| compound | space group | theory | result |
|---|---|---|---|
| trigonal Cd3Zn3S5Se | P3m1 | GGA-PBEsol | orientationally averaged effective hole mass (harmonic average) 0.372 m_0 |
| BaZnF2Cl2 | R-3m | GGA-PBEsol | ρ 3.743 g cm⁻³; average nearest-neighbor distance 2.300 angstrom; a 5.154 angstrom; c-axis lattice parameter 18.03 angstrom; ⟨d_NN⟩ (Zn site, 2-fold coordination) 2.128 angstrom |